First-principles data

- ZrNbTe4 (C2/m), sheet, 1 layer: r²SCAN WF 4.73 eV
- cobalt thiophosphate (C2/m), free-standing 2D crystal, 1L: rev-vdW-DF2 WF 4.93 eV
- Ir3Co (P-6m2), (11-20) surface, 6.7 Å film: optB88-vdW WF 4.55 eV
- Ru2CoNiAl4 intermetallic (I4/mmm), (100) surface plane, t_film = 8.3 Å: r²SCAN WF 4.84 eV
- zirconium sulfide (Zr3S) (I-4), (100) surface plane, t_film = 10.7 Å: r²SCAN WF 3.30 eV
- Ta2MoN3 (P-62m), (10-10) surface, 13.4 Å film: r2SCAN+SOC WF 4.70 eV
- Y2C, (001) film, about 8 Å thick: r²SCAN WF 2.77 eV
- palladium platinum antimonide (PdPtSb2) (P-3m1), (10-10) surface plane, t_film = 7.1 Å: r²SCAN WF 4.72 eV